{"formula": "a-HfO2 (6.7 OH/nm²)", "case": "F atom (bonded to Ti, and to Hf of the surface) of intact adsorbed TiF4, 0.84 nm⁻² coverage", "xc": "PBEsol ΔSCF on r²SCAN+rVV10 geometries", "remark": "its lab check passed, but had no case like this; one small patch, and a learned potential made the glass; partly dissociated, with a bond stretched by over 18%; a bond of the surface opens", "F 1s core-level binding energy (CLBE, from the surface's pre-adsorption vacuum level, aligned to one measured peak) [eV]": 689.70}